Computed values

At the DFT (r2SCAN) level, Pd5Se (100) in C2/m, no. 12 (7.7 Å film) shows a density of electronic states g(E) within roughly 0.2 eV on either side of the Fermi level of 0.865 states/eV per atom.
According to DFT-PBEsol, a (100) film of Ba2As (about 10 Å thick, with La for the outermost Ba) has a density of electronic states g(E) within roughly 0.2 eV on either side of the Fermi level of 0.553 states/eV per atom.
According to r2SCAN+D3(BJ), the (11-20) surface of Ag4Al3 in R3m (7.3 Å film) (remark: doubtful) has a density of electronic states g(E) within roughly 0.2 eV on either side of the Fermi level of 0.337 states/eV per atom.
According to r2SCAN-L, TaW4 in I4/m, no. 87 has a density of electronic states g(E) within roughly 0.2 eV on either side of the Fermi level of 0.366 states/eV per atom.
At the DFT-PBEsol level, the (110) surface of HfTi3C2N2 in P4mm (8.7 Å film) shows a density of electronic states g(E) within roughly 0.2 eV on either side of the Fermi level of 0.229 states/eV per atom.
According to WC, AuCu3Pd in C2/c, no. 15 has a density of electronic states g(E) within roughly 0.2 eV on either side of the Fermi level of 0.303 states/eV per atom.
At the DFT (r2SCAN) level, MgNi2Si2 (100) in I4/mmm, no. 139 (5.7 Å film) shows a density of electronic states g(E) within roughly 0.2 eV on either side of the Fermi level of 0.458 states/eV per atom.
At the HSE12s level, CuIn2Pd3 (110) in P4/mmm, no. 123 (6.9 Å film) (remark: doubtful) shows a density of electronic states g(E) within roughly 0.2 eV on either side of the Fermi level of 0.224 states/eV per atom.